Simulation summary

With PBEsol, we obtain for AlSb [F-43m] an a of 6.160 angstrom, a density of 4.228 g/cm3, an average nearest-neighbour interatomic distance of 2.667 angstrom, a shortest center-to-vertex distance in the Al coordination polyhedron of 2.667 angstrom and a largest Al–ligand distance in the first coordination shell of 2.667 angstrom. In the lab, it shows a = 6.136 Å (sphalerite, 298 K) and a density of 4.26 g/cm³ (300 K). With LDA, we obtain for monoclinic Li2SeO3 [Cc] a Hill-averaged shear modulus GH of 29.43 GPa, a polycrystalline Young's modulus (Hill) of 75.85 GPa, a Poisson's ratio (Hill) of 0.289, a longitudinal wave speed cL in a polycrystal of 5.235 km s⁻¹ and an aggregate shear-wave velocity VS of 2.853 km s⁻¹. Calculations on hexagonal CoAl3 [P-6m2] with PET-OMat-S (machine-learned potential) yield a lowest zone-centre optic mode frequency (negative when imaginary) of 68.04 cm^-1. Calculations on hexagonal TaNbN2 [P-6] (-0.5% biaxial strain parallel to (0001)) with PBEsol yield an a of 5.163 angstrom, a cell length c of 5.801 angstrom, a density of 11.23 g/cm3, an average nearest-neighbour interatomic distance of 2.069 angstrom, a shortest center-to-vertex distance in the Nb coordination polyhedron of 2.034 angstrom and a largest Nb–ligand distance in the first coordination shell of 2.163 angstrom. Calculations on orthorhombic SnSi3C4 [Amm2] (+4.5% uniaxial strain parallel to [001]) with LDA yield a calculated Eg (direct) of 1.433 eV. Calculations on an ultrathin sheet of WMoS4 with rev-vdW-DF2 yield an electron affinity (EA) of 4.2 eV. Calculations on hexagonal Cu2InAlO4 [P-6m2] (+1% uniaxial strain parallel to [0001]) with PBEsol yield an atomic volume of 12 Å³ per atom. Calculations on orthorhombic tridymite (SiO2) [C2221] with PBEsol (remark: doubtful) yield a hole conductivity effective mass (directional harmonic mean) of 2.424 m_e.